Computed values

Q: What does DFT-PBE give for the (010) surface of Pt2Mo-type VNi2 (Immm) (8.8 Å film) (remark: doubtful: it includes the strain energy of another functional's geometry)?
A: The surface energy per unit area is 2.87 J m⁻².

Task: estimate the DFT-r2SCAN result for the ordered Zr₀.₅Ti₀.₅O₂(1 0 0) surface (I4̄m2) (7.8 Å thick layer) (remark: doubtful: it includes the strain energy of another functional's geometry).
Answer: surface energy per unit area 0.79 J m⁻²